Simulation summary

Calculations on Al2O3 (Pnma, #62) with HSE06 (remark: doubtful: a label or description may not fit the structure that was computed) yield a calculated density of 3.022 g/cm^3 and a c of 14.95 Å. As measured, Al2O3 (corundum, R-3c) has a density of 4 g/cm³ (ruby).
With MACE-MPA-0+D3(BJ) (machine-learned potential), we obtain for In2SrO4 (I4/mmm, #139) a Voigt–Reuss–Hill shear modulus of 43.50 GPa, a Hill Young's modulus E_H of 115.3 GPa, a c11 of 182.1 GPa, a c12 of 31.06 GPa, a c13 of 78.79 GPa and a c33 of 304.0 GPa.
With HSE06, we obtain for ordered Al0.75Ga0.25O (C2, #5) a calculated band gap of 3.29 eV.
Calculations on ordered CdS0.75Se0.25 (Pm, #6) (sheared by +3% between the [100] and [001] axes) with PBEsol yield a direction-averaged hole mass m_h (harmonic mean) of 0.298 m0, an E_strained − E_unstrained of 1.038 meV per atom and a shear stress τ of 0.426 GPa.
Calculations on AlGa4PN6 (R3, #146) with PET-OMat-S+D3(BJ) (machine-learned potential) yield a Voigt–Reuss–Hill shear modulus of 59.36 GPa, a Hill Young's modulus E_H of 158.4 GPa, a c11 of 278.3 GPa, a c12 of 102.7 GPa, a c13 of 78.48 GPa and a c33 of 359.2 GPa.
Calculations on IrCu4Ag2 (Imm2, #44) with PET-OMAD-S (machine-learned potential) yield a wavenumber of the lowest-lying optical phonon at the Brillouin zone centre (negative if imaginary) of 50.23 cm^-1.
Calculations on PdSe2 (Pnnm, #58) with r2SCAN yield a density of states within about 0.2 eV of the Fermi energy of 0.557 states/eV per atom.
With r2SCAN+rVV10, we obtain for ordered MoS0.25Se0.75Te (Cm, #8) (sheared by +3.6% between the [010] and [100] axes) a direction-averaged hole mass m_h (harmonic mean) of 1.571 m0, an E_strained − E_unstrained of 1.586 meV per atom and a shear stress τ of 0.593 GPa.
Calculations on VTa2 (I4/mmm, #139) with PBEsol yield a θ_D^el of 264.5 K.
Calculations on Zn2SSe (Cm) (+0.5% uniaxial strain along [100]) with MACE-MPA-0 (machine-learned potential) yield an average volume per atom of 22.1 Å³ per atom.
Calculations on Cr3C2 (P4/mbm, #127) ((110) in-plane biaxial strain of +1%) with PET-OMAD-S (machine-learned potential) yield an E_strained − E_unstrained of 2.665 meV per atom and an average in-plane normal stress (+ tensile, − compressive) of 5.175 GPa.
With TASK, we obtain for Ge2H7N3O2 (P-1, #2) a calculated lowest direct bandgap of 4.309 eV.